Computed values

reaction Mo(PhMe)2(g) + 6 CH3CH2OH(g) → Mo(s) + 6 CH3CHO(g) + 7 C2H4(g); rev-vdW-DF2 (remark: this method missed its lab check, putting depositions too far uphill); reaction energy (electronic) 6.65 eV; reaction free energy ΔG(T = 200 °C, pi = 1 bar for each gas) 0.67 eV; reaction free energy ΔG(T = 300 °C, pi = 1 bar for each gas) -0.39 eV; reaction free energy ΔG(T = 400 °C, pi = 1 bar for each gas) -1.44 eV